Computed values

According to r2SCAN+rVV10, the band of the antisymmetric Mg-F stretch of F bonded to three Mg (mixed with the Mg-F stretch of F bonded to three Mg; motion of the slab's own bonds; 15 modes per cell) on fluorinated MgO(111), with 13.1 bridging F per nm² (0.9 nm² supercell) has a d_avg of the bonds involved in the stretching mode of 1.962 angstrom and a bond-parallel Cartesian force constant k_∥ between the two bonded atoms of 4.8 eV/Å².